First-principles data

corundum-type Ga2O3(0001), 9.0 Å film | HSE06@PBE | ionization potential: 7.98 eV
Be1 Cd4 S1 Se4(11-20) (R3m), 8.2 Å film | r²SCAN+D3(BJ) | ionization potential: 6.05 eV
Br2 Se1 Sr2 (R-3m), free-standing 2D crystal, 3 layers | r²SCAN+D3(BJ) | ionization potential: 7.02 eV
Cl6 Mn1 Tl1 V1(11-20) (P312), 6.3 Å film | HSE06 hybrid DFT | ionization potential: 7.66 eV